Computed values

VS3 (No. 2), +1.5% shear strain between [100] and [010]
functional: HSE06+D3(BJ)
remark: doubtful
calculated energy band gap: 1.44 eV

WHf4S4Se6 (No. 156)
functional: rev-vdW-DF2
remark: doubtful: the average over energy may be far from the value at the Fermi level itself, and can even change the other way
DOS near E_F (about ±0.4 eV): 0.226 states/eV per atom

Al4NiCuRu2 (No. 99)
functional: MACE-MPA-0 (machine-learned potential)
modulus of rigidity (Hill average): 90.64 GPa
isotropic Young's modulus in the Voigt–Reuss–Hill (VRH) scheme: 229.9 GPa
C11: 274.6 GPa
C12: 109.3 GPa
C13: 114.1 GPa
C33: 264.1 GPa

ReNbTaS6 (No. 8)
functional: r2SCAN+D3(BJ)
crystal density: 6.267 g/cm3
mean nearest-neighbour distance: 2.404 Å
cell parameter a: 12.38 Å
b-axis lattice constant: 3.326 Å
lattice constant c: 9.699 Å
conventional unit cell angle β: 120.0 degrees

Ga2In2N3As (No. 160)
functional: MS0
ΔH_f: -0.03 eV/atom

cubic perovskite thallium cadmium fluoride
functional: SevenNet-l3i5 (machine-learned potential)
ΔH_f: -2.07 eV/atom

CoV11 (No. 71), +2.4% uniaxial strain along [001]
functional: PET-OMat-S (machine-learned potential)
V/N: 13.1 Å³ per atom

Ni2CeP2 (No. 139), -1.6% biaxial strain in the (100) plane
functional: r²SCAN
lattice constant c: 9.177 Å
crystal density: 7.507 g/cm3
mean nearest-neighbour distance: 2.399 Å
d_min(P–first shell): 2.249 Å
distance from P to its farthest first-shell neighbor: 2.308 Å
(100) out-of-plane strain: 1.161 %

Ti5TaRu6 (Cmmm)
functional: PET-OMat-S (machine-learned potential)
lowest optical-branch frequency at the BZ center (negative for an imaginary mode): 124.9 cm⁻¹

Cd4SSe2Te (No. 123)
functional: MACE-MPA-0 (machine-learned potential)
bulk modulus K: 47 GPa

CsHoSe2 (No. 166)
functional: r²SCAN
net magnetization: 1.00 μB/atom

GaSbSe2Te (No. 156)
functional: vdW-DF3-opt2
ΔH_f: -0.28 eV/atom

RbScS2 (P63/mmc)
functional: GGA-PBEsol
electron effective mass m*: 0.64 m_e

Sc3IrO6 (R-3)
functional: r²SCAN
cell parameter a: 8.880 Å
lattice constant c: 10.40 Å
crystal density: 5.934 g/cm3
mean nearest-neighbour distance: 2.068 Å
d_min(Ir–first shell): 2.059 Å
distance from Ir to its farthest first-shell neighbor: 2.093 Å

Ba3Ta2CrO9 (P-3m1), +2% uniaxial strain along [0001]
functional: r2SCAN-L
DOS near E_F (about ±0.4 eV): 0.156 states/eV per atom
spin polarisation near the Fermi level: -66.42 %
largest local magnetic moment (spin contribution): 2.364 μ_B

InAlZr4 (No. 6)
functional: r²SCAN
cell parameter a: 4.981 Å
b-axis lattice constant: 5.995 Å
lattice constant c: 4.982 Å
crystal density: 6.525 g/cm3
mean nearest-neighbour distance: 2.881 Å